{"compound": "θ-CuAl2(001)/WC-type TaN(0001) coincidence interface with Al and Ta terminations respectively, Cl on an Al site", "system": "one solute atom per 1.08 nm², matched at 3:15 surface cells, rotated by 15°, TaN strained by 0.1% and -3.7%", "method": "PBEsol", "remark": "not checked against measurements; an idealized interface, with no sites tried inside the TaN; the solute relaxes over 1 Å off that site", "lowest segregation energy, referenced to a substitutional site in bulk CuAl2 (negative values favour segregation) [eV]": -1.53}
{"compound": "Ru substituting for Al at the coincidence interface of Al-terminated θ-CuAl2(001) with two sheets of graphene", "system": "one solute atom per 1.08 nm², matched at 3:20 surface cells, rotated by 15°, graphene strained by 3.5% and -0.4%", "method": "rev-vdW-DF2", "remark": "not checked against measurements; an idealized interface, with no sites tried inside the graphene", "lowest segregation energy, referenced to a substitutional site in bulk CuAl2 (negative values favour segregation) [eV]": -0.24}
{"compound": "Pd substituting for Al at the (211) twin boundary in θ-CuAl2", "system": "one solute atom per 0.74 nm²", "method": "r2SCAN", "remark": "not checked against measurements", "lowest segregation energy, referenced to a substitutional site in bulk CuAl2 (negative values favour segregation) [eV]": -0.69}